Simulation summary

the reaction NH3* + Br* → NH2* + HBr* on N/Ti-terminated TiN(100) by harmonic transition-state theory on RPBE//rev-vdW-DF2 (remark: freeing the products takes more than this barrier; a lower minimum lies just before the saddle; no saddle was found on the path; a reactant or product has no intact minimum) => log10 of the forward rate constant in site⁻¹ s⁻¹ at 200 °C and unit coverages -5.7, log10 of the forward rate constant in site⁻¹ s⁻¹ at 300 °C and unit coverages -2.2, log10 of the forward rate constant in site⁻¹ s⁻¹ at 400 °C and unit coverages 0.2
Si2H6* → SiH3SiH2* + H* on the Si-terminated tetragonal WSi2(112) surface by harmonic transition-state theory on optB88-vdW//rev-vdW-DF2 (remark: the same calculation in rev-vdW-DF2 missed its lab check on barriers) => log10 of the forward rate coefficient in s⁻¹ at 200 °C 8.7, log10 of the forward rate coefficient in s⁻¹ at 300 °C 9.2, log10 of the forward rate coefficient in s⁻¹ at 400 °C 9.6, log₁₀(k_−1/s⁻¹), reverse step, per site with θ = 1 for each reacting adsorbate, T = 300 °C -0.7, log10 of the reactive sticking probability at 300 °C -2.1
Ru(acac)3(ad) → Ru(acac)2(ad) + acac(ad) at the ruthenium (0001) surface, acac: acetylacetonate by harmonic transition-state theory on RPBE//rev-vdW-DF2 (remark: an adsorbed state has a lower form, perhaps behind a barrier; DFT didn't follow the whole path; the reactant is unbound in this method, so this means little) => log10 of the forward rate coefficient in s⁻¹ at 200 °C 9.3, log10 of the forward rate coefficient in s⁻¹ at 300 °C 9.9, log10 of the forward rate coefficient in s⁻¹ at 400 °C 10.3
MoO2Br2* + SiI3* -> MoO2Br* + SiBrI3* on Si-terminated Mo3Si (110) by harmonic transition-state theory on rev-vdW-DF2 (remark: this method missed its lab check on barriers; a much lower path may exist; only an estimate, as no saddle converged) => log10 of the forward rate constant in site⁻¹ s⁻¹ at 200 °C and unit coverages -0.6, log10 of the forward rate constant in site⁻¹ s⁻¹ at 300 °C and unit coverages 1.7, log10 of the forward rate constant in site⁻¹ s⁻¹ at 400 °C and unit coverages 3.4, log₁₀(k_−1/s⁻¹), reverse step, per site with θ = 1 for each reacting adsorbate, T = 300 °C 5.2
the reaction SiCl* → Cl* + Si* on Co(0001) by harmonic transition-state theory on r2SCAN+rVV10//rev-vdW-DF2 (remark: the same calculation in rev-vdW-DF2 missed its lab check on barriers) => log10 of the forward rate coefficient in s⁻¹ at 200 °C 8.0, log10 of the forward rate coefficient in s⁻¹ at 300 °C 8.8, log10 of the forward rate coefficient in s⁻¹ at 400 °C 9.4, log₁₀(k_−1/s⁻¹), reverse step, per site with θ = 1 for each reacting adsorbate, T = 300 °C 7.5
CH3CH2I(a) → CH3CHI(a) + H(a) on the Cu(111) facet by harmonic transition-state theory on optB88-vdW//rev-vdW-DF2 (remark: the same calculation in rev-vdW-DF2 missed its lab check on barriers) => log10 of the forward rate coefficient in s⁻¹ at 200 °C -2.7, log10 of the forward rate coefficient in s⁻¹ at 300 °C 0.0, log10 of the forward rate coefficient in s⁻¹ at 400 °C 1.8, log₁₀(k_−1/s⁻¹), reverse step, per site with θ = 1 for each reacting adsorbate, T = 300 °C 5.9, log10 of the reactive sticking probability at 300 °C -10.1
reaction Rh(acac)(CO)2* → Rh(CO)2* + acac* on Rh(111) precovered with 10.2 Si per nm², 1.57 nm² cell, acac: acetylacetonate by harmonic transition-state theory on RPBE//rev-vdW-DF2 (remark: may be too fast, as any rise to the separated fragments isn't counted) => log10 of the forward rate coefficient in s⁻¹ at 200 °C 10.1, log10 of the forward rate coefficient in s⁻¹ at 300 °C 10.7, log10 of the forward rate coefficient in s⁻¹ at 400 °C 11.1, log10 of the reactive sticking probability at 300 °C 0.0
dissociation of adsorbed CH3CNCH into adsorbed CH3CNC and an adsorbed H atom on Ni-terminated δ-Ni2Si(100) (axes b < a < c) by harmonic transition-state theory on rev-vdW-DF2 (remark: this method missed its lab check on barriers) => log10 of the forward rate coefficient in s⁻¹ at 200 °C 7.8, log10 of the forward rate coefficient in s⁻¹ at 300 °C 8.6, log10 of the forward rate coefficient in s⁻¹ at 400 °C 9.3, log₁₀(k_−1/s⁻¹), reverse step, per site with θ = 1 for each reacting adsorbate, T = 300 °C 10.0
decomposition of adsorbed CH2NH2 to adsorbed CHNH2 and adsorbed H on the silicon-terminated (10-11) face of hexagonal MoSi2 by harmonic transition-state theory on optB88-vdW//rev-vdW-DF2 (remark: the same calculation in rev-vdW-DF2 missed its lab check on barriers; the surface itself rearranges) => log10 of the forward rate coefficient in s⁻¹ at 200 °C 5.0, log10 of the forward rate coefficient in s⁻¹ at 300 °C 6.4, log10 of the forward rate coefficient in s⁻¹ at 400 °C 7.3
reaction Si3H8* + Cl* → SiH3SiH2SiH2* + HCl* on Si-terminated ZrSi2(021) (axes c < a < b) by harmonic transition-state theory on RPBE//rev-vdW-DF2 (remark: a pose with a barely broken bond is lower; a lower minimum lies just before the saddle; probably too high; only an estimate, as no saddle converged; further bonds break past the saddle) => log10 of the forward rate constant in site⁻¹ s⁻¹ at 200 °C and unit coverages 5.8, log10 of the forward rate constant in site⁻¹ s⁻¹ at 300 °C and unit coverages 7.2, log10 of the forward rate constant in site⁻¹ s⁻¹ at 400 °C and unit coverages 8.2
CHNH2(ads) → NH2(ads) + CH(ads) on mixed-terminated (Al/Ir) IrAl(110) by harmonic transition-state theory on RPBE//rev-vdW-DF2 => log10 of the forward rate coefficient in s⁻¹ at 200 °C 1.5, log10 of the forward rate coefficient in s⁻¹ at 300 °C 3.5, log10 of the forward rate coefficient in s⁻¹ at 400 °C 5.0, log₁₀(k_−1/s⁻¹), reverse step, per site with θ = 1 for each reacting adsorbate, T = 300 °C 6.9
reaction Sc(CH3NCH2)(N(CH3)2)* → Sc(N(CH3)2)* + CH3NCH2* on Al/Sc-terminated Al3Sc(111) by harmonic transition-state theory on optB88-vdW//rev-vdW-DF2 (remark: the same calculation in rev-vdW-DF2 missed its lab check on barriers) => log10 of the forward rate coefficient in s⁻¹ at 200 °C 1.9, log10 of the forward rate coefficient in s⁻¹ at 300 °C 3.8, log10 of the forward rate coefficient in s⁻¹ at 400 °C 5.1, log₁₀(k_−1/s⁻¹), reverse step, per site with θ = 1 for each reacting adsorbate, T = 300 °C 6.2
the reaction SiH2Cl2* → SiH2Cl* + Cl* on Ni/Si-terminated NiSi(111) by harmonic transition-state theory on rev-vdW-DF2 (remark: this method missed its lab check on barriers; the saddle is mainly another motion than the bond's breaking; further bonds break past the saddle) => log10 of the forward rate coefficient in s⁻¹ at 200 °C 8.8, log10 of the forward rate coefficient in s⁻¹ at 300 °C 9.3, log10 of the forward rate coefficient in s⁻¹ at 400 °C 9.7, log₁₀(k_−1/s⁻¹), reverse step, per site with θ = 1 for each reacting adsorbate, T = 300 °C -1.9, log10 of the reactive sticking probability at 300 °C -3.2
the reaction CH3CC* → CH2CC* + H* on Mo(321) by harmonic transition-state theory on RPBE//rev-vdW-DF2 => log10 of the forward rate coefficient in s⁻¹ at 200 °C 8.7, log10 of the forward rate coefficient in s⁻¹ at 300 °C 9.4, log10 of the forward rate coefficient in s⁻¹ at 400 °C 9.9, log₁₀(k_−1/s⁻¹), reverse step, per site with θ = 1 for each reacting adsorbate, T = 300 °C 6.3
reaction Ir(cod)(Cp)* → Ir(cod)* + (Cp)* on Ir(211), cod: 1,5-cyclooctadiene by harmonic transition-state theory on optB88-vdW//rev-vdW-DF2 (remark: the same calculation in rev-vdW-DF2 missed its lab check on barriers; the path may rise further; only an estimate, as no saddle converged) => log10 of the forward rate coefficient in s⁻¹ at 200 °C 7.0, log10 of the forward rate coefficient in s⁻¹ at 300 °C 7.9, log10 of the forward rate coefficient in s⁻¹ at 400 °C 8.6, log₁₀(k_−1/s⁻¹), reverse step, per site with θ = 1 for each reacting adsorbate, T = 300 °C -22.9, log10 of the reactive sticking probability at 300 °C 0.0
surface reaction Mo(NH2)(CO)4(ads) → Mo(NH2)(CO)3(ads) + CO(ads) on Mo/N-terminated β-Mo2N(001) by harmonic transition-state theory on rev-vdW-DF2 (remark: this method missed its lab check on barriers) => log10 of the forward rate coefficient in s⁻¹ at 200 °C 11.8, log10 of the forward rate coefficient in s⁻¹ at 300 °C 12.1, log10 of the forward rate coefficient in s⁻¹ at 400 °C 12.4, log₁₀(k_−1/s⁻¹), reverse step, per site with θ = 1 for each reacting adsorbate, T = 300 °C 8.9
the reaction Al(N(CH3)2)(C2H5)2* → Al(N(CH3)2)(C2H5)* + C2H5* on Al-terminated Al3Ti(110) by harmonic transition-state theory on RPBE//rev-vdW-DF2 (remark: the saddle is mainly another motion than the bond's breaking) => log10 of the forward rate coefficient in s⁻¹ at 200 °C 9.3, log10 of the forward rate coefficient in s⁻¹ at 300 °C 9.7, log10 of the forward rate coefficient in s⁻¹ at 400 °C 10.0, log₁₀(k_−1/s⁻¹), reverse step, per site with θ = 1 for each reacting adsorbate, T = 300 °C 5.9, log10 of the reactive sticking probability at 300 °C -6.2
the reaction dmbd* → CH3C(CH)C(CH2)CH3* + H* on Ru/Si-terminated CsCl-type RuSi(110), dmbd: 2,3-dimethylbutadiene by harmonic transition-state theory on optB88-vdW//rev-vdW-DF2 (remark: the same calculation in rev-vdW-DF2 missed its lab check on barriers) => log10 of the forward rate coefficient in s⁻¹ at 200 °C 0.7, log10 of the forward rate coefficient in s⁻¹ at 300 °C 2.9, log10 of the forward rate coefficient in s⁻¹ at 400 °C 4.4, log₁₀(k_−1/s⁻¹), reverse step, per site with θ = 1 for each reacting adsorbate, T = 300 °C 5.4, log10 of the reactive sticking probability at 300 °C -4.1
SiH3Cl(ads) → SiH2Cl(ads) + H(ads) on Si-terminated TaSi2(10-12) by harmonic transition-state theory on r2SCAN+rVV10//rev-vdW-DF2 (remark: the same calculation in rev-vdW-DF2 missed its lab check on barriers; it probably has a faster way to split) => log10 of the forward rate coefficient in s⁻¹ at 200 °C 13.0, log10 of the forward rate coefficient in s⁻¹ at 300 °C 13.0, log10 of the forward rate coefficient in s⁻¹ at 400 °C 13.1, log₁₀(k_−1/s⁻¹), reverse step, per site with θ = 1 for each reacting adsorbate, T = 300 °C 8.6, log10 of the reactive sticking probability at 300 °C 0.0
the reaction SiCl2CH3* → CH3* + SiCl2* on Si-terminated NiSi2(111) by harmonic transition-state theory on r2SCAN+rVV10//rev-vdW-DF2 (remark: the same calculation in rev-vdW-DF2 missed its lab check on barriers) => log10 of the forward rate coefficient in s⁻¹ at 200 °C -6.8, log10 of the forward rate coefficient in s⁻¹ at 300 °C -3.5, log10 of the forward rate coefficient in s⁻¹ at 400 °C -1.1, log₁₀(k_−1/s⁻¹), reverse step, per site with θ = 1 for each reacting adsorbate, T = 300 °C -1.6
the reaction CH3CH2CH3* → CH3CH2CH2* + H* on Si-terminated NbSi2(10-12) by harmonic transition-state theory on optB88-vdW//rev-vdW-DF2 (remark: the same calculation in rev-vdW-DF2 missed its lab check on barriers) => log10 of the forward rate coefficient in s⁻¹ at 200 °C -1.3, log10 of the forward rate coefficient in s⁻¹ at 300 °C 1.0, log10 of the forward rate coefficient in s⁻¹ at 400 °C 2.6, log₁₀(k_−1/s⁻¹), reverse step, per site with θ = 1 for each reacting adsorbate, T = 300 °C -0.8, log10 of the reactive sticking probability at 300 °C -10.9
the reaction chain-C6* → CCCC* + C2* on Al-terminated Al3Ta(110), chain-C6: a chain of bare carbon atoms by harmonic transition-state theory on rev-vdW-DF2 (remark: this method missed its lab check on barriers) => log10 of the forward rate coefficient in s⁻¹ at 200 °C 2.0, log10 of the forward rate coefficient in s⁻¹ at 300 °C 3.8, log10 of the forward rate coefficient in s⁻¹ at 400 °C 5.0, log₁₀(k_−1/s⁻¹), reverse step, per site with θ = 1 for each reacting adsorbate, T = 300 °C 7.1
the reaction SiHCl* → SiCl* + H* on W(110) by harmonic transition-state theory on optB88-vdW//rev-vdW-DF2 (remark: the same calculation in rev-vdW-DF2 missed its lab check on barriers) => log10 of the forward rate coefficient in s⁻¹ at 200 °C 13.0, log10 of the forward rate coefficient in s⁻¹ at 300 °C 13.0, log10 of the forward rate coefficient in s⁻¹ at 400 °C 13.0, log₁₀(k_−1/s⁻¹), reverse step, per site with θ = 1 for each reacting adsorbate, T = 300 °C 9.0
elementary step *CH3NCCH2 → *CH3NCCH + *H over Sc/Si-terminated ScSi(010) (lattice parameters ordered c < a < b) by harmonic transition-state theory on optB88-vdW//rev-vdW-DF2 (remark: the same calculation in rev-vdW-DF2 missed its lab check on barriers) => log10 of the forward rate coefficient in s⁻¹ at 200 °C 6.0, log10 of the forward rate coefficient in s⁻¹ at 300 °C 7.3, log10 of the forward rate coefficient in s⁻¹ at 400 °C 8.2, log₁₀(k_−1/s⁻¹), reverse step, per site with θ = 1 for each reacting adsorbate, T = 300 °C 4.3, log10 of the reactive sticking probability at 300 °C 0.0
CH2CH(a) → CH2C(a) + H(a) on the Ni(111) facet by harmonic transition-state theory on rev-vdW-DF2 (remark: this method missed its lab check on barriers) => log10 of the forward rate coefficient in s⁻¹ at 200 °C 10.7, log10 of the forward rate coefficient in s⁻¹ at 300 °C 11.2, log10 of the forward rate coefficient in s⁻¹ at 400 °C 11.5, log₁₀(k_−1/s⁻¹), reverse step, per site with θ = 1 for each reacting adsorbate, T = 300 °C 7.6
reaction SiCl3CH2CHCH2* → CH2CHCH2* + SiCl3* on Si-terminated PtSi(011) (axes b < a < c) by harmonic transition-state theory on rev-vdW-DF2 (remark: this method missed its lab check on barriers; a lower path, on which other bonds change too, may exist) => log10 of the forward rate coefficient in s⁻¹ at 200 °C -2.2, log10 of the forward rate coefficient in s⁻¹ at 300 °C 0.5, log10 of the forward rate coefficient in s⁻¹ at 400 °C 2.5, log₁₀(k_−1/s⁻¹), reverse step, per site with θ = 1 for each reacting adsorbate, T = 300 °C -3.8, log10 of the reactive sticking probability at 300 °C -3.7
elementary step CH2CCH* → CHCCH* + H* at the Co/Si-terminated (110) surface of CoSi2 by harmonic transition-state theory on r2SCAN+rVV10//rev-vdW-DF2 (remark: the same calculation in rev-vdW-DF2 missed its lab check on barriers) => log10 of the forward rate coefficient in s⁻¹ at 200 °C 4.1, log10 of the forward rate coefficient in s⁻¹ at 300 °C 5.8, log10 of the forward rate coefficient in s⁻¹ at 400 °C 6.9, log₁₀(k_−1/s⁻¹), reverse step, per site with θ = 1 for each reacting adsorbate, T = 300 °C 8.8
the reaction CH2CHC* → CHCHC* + H* on Al-terminated γ-TiAl(110) by harmonic transition-state theory on RPBE//rev-vdW-DF2 => log10 of the forward rate coefficient in s⁻¹ at 200 °C 3.4, log10 of the forward rate coefficient in s⁻¹ at 300 °C 5.0, log10 of the forward rate coefficient in s⁻¹ at 400 °C 6.1, log₁₀(k_−1/s⁻¹), reverse step, per site with θ = 1 for each reacting adsorbate, T = 300 °C 4.1
reaction Ni(tmeda)Cl2* → Ni(tmeda)Cl* + Cl* on Al/Ni-terminated NiAl(110), tmeda: tetramethylethylenediamine by harmonic transition-state theory on r2SCAN+rVV10//rev-vdW-DF2 (remark: the same calculation in rev-vdW-DF2 missed its lab check on barriers; may be bound too weakly, as this method favours another spin; further bonds break past the saddle) => log10 of the forward rate coefficient in s⁻¹ at 200 °C 10.1, log10 of the forward rate coefficient in s⁻¹ at 300 °C 10.6, log10 of the forward rate coefficient in s⁻¹ at 400 °C 10.9, log₁₀(k_−1/s⁻¹), reverse step, per site with θ = 1 for each reacting adsorbate, T = 300 °C 5.0, log10 of the reactive sticking probability at 300 °C 0.0